Compound	Symmetry	Case	Method	Remark	γ_surf [J/m2]	experimental value
LuTaO4	P2/c	(001) face, 5.2 Å film	PBE	-	1.18	-
L12 ZrIr3	Pm-3m	(111) face, 9.2 Å film	LDA	-	3.11	-
Zr2Ni2In	P4/mbm	(100) face, 3.6 Å film	SevenNet-l3i5 (machine-learned potential)	-	1.49	-
HfTiGe2Si2	C2	(100) face, 8.8 Å film	r2SCAN	doubtful: it includes the strain energy of another functional's geometry	1.56	-
TiO2	Pnma	(010) surface, 7.5 Å film	LDA	doubtful: it includes the strain energy of another functional's geometry	0.57	TiO2 (rutile, P42/mnm): mean surface energy 2.2 J/m² (anhydrous surface)
YNbSi4	Amm2	(010) surface, 7.3 Å film	RPBE	doubtful: it includes the strain energy of another functional's geometry	1.34	-
Cu2InGaO4	P-3m1	(11-20) face, 4.7 Å film	MACE-MPA-0 (machine-learned potential)	-	0.83	-
Mn2ZnAl	P4/mmm	(110) face, 5.8 Å film	PET-OMat-S (machine-learned potential)	-	1.67	-